Simulation summary

Task: estimate the G0W0 with spin-orbit coupling result for As1 Se2 (#4).
Answer: calculated band gap 1.2 eV

Task: estimate the PBEsol result for Ga1 Li1 Rh2 (#225).
Answer: calculated band gap 0.0 eV

Q: What does HSE06 give for Al2 B1 Mn1 O6 (#62)?
A: The calculated band gap is 3.3 eV.

Task: estimate the r2SCAN result for Rb2MgHfO4 (Pnnm).
Answer: calculated band gap 4.0 eV